Crystal; System; Theory; Remark; Result
cleavage of iodine from surface-bound TaI3, with TaI2 and I both staying adsorbed, on TaSi2(10-12) terminated by silicon; -; RPBE//rev-vdW-DF2; "this method puts whole depositions too far uphill; the surface itself rearranges"; reaction energy (each species adsorbed separately) 0.30 eV
reaction Me-amd* + O* → CH3NC(CH3)NCH2* + OH* on Rh(111); Me-amd: N,N'-dimethylacetamidinate; RPBE//rev-vdW-DF2; not checked against measurements; reaction energy (each species adsorbed separately) 0.19 eV
HCl* + * → Cl* + H* on Al-terminated RuAl(100), with * a surface site; -; optB88-vdW//rev-vdW-DF2; not checked against measurements; reaction energy (each species adsorbed separately) -1.97 eV
fragmentation of adsorbed SiClCH3 into CH3 and SiCl adspecies on Si-terminated NiSi2(111); -; RPBE//rev-vdW-DF2; not checked against measurements; reaction energy (each species adsorbed separately) -0.15 eV
CH3NH* dissociation into CH3* and NH* on the N/Ti-terminated TiN(100) surface; -; rev-vdW-DF2; not checked against measurements; reaction energy (each species adsorbed separately) 0.72 eV
CNH* dissociation into NH* and C* on Ru(10-15); -; RPBE//rev-vdW-DF2; not checked against measurements; reaction energy (each species adsorbed separately) 0.03 eV
amorphous SiO2 with 4.1×10¹⁴ OH/cm²; "reaction [C4H11O2Si]* + Ru(tmm)(CO)3 → [C4H11O2Si]Ru(tmm)(CO)2* + CO (Ru(tmm)(CO)3 = tricarbonyl(trimethylenemethane)ruthenium) at a full inhibitor layer of butyltrihydroxysilane (bound by Si(nBu)(OH)3 + H* → SiC4H11O2* + H2O; 2.8 per nm²), slab cell with a surface area of 1.45 nm²"; HSE06-D3(BJ)//r2SCAN+rVV10; "not checked against measurements; one patch of a glass that a learned potential made; the slab has a lower form"; reaction energy (from the separated reactants to the adsorbed products) 0.67 eV
CCCHO* fragmentation step giving HCO* + C2* on an Mo(110) slab; -; optB88-vdW//rev-vdW-DF2; not checked against measurements; reaction energy (each species adsorbed separately) -0.47 eV